Computed values

| Formula | Space group | Case | Method | Result |
|---|---|---|---|---|
| NaMgB4 | P6/mmm | spin-orbit: if heavy | linear response in r²SCAN | electron-phonon coupling constant λ 0.75 |
| Ir5Sn6Bi | I4mm | - | r2SCAN | e-ph-limited resistivity at 300 K, minimised over current direction 58.09 μΩ·cm |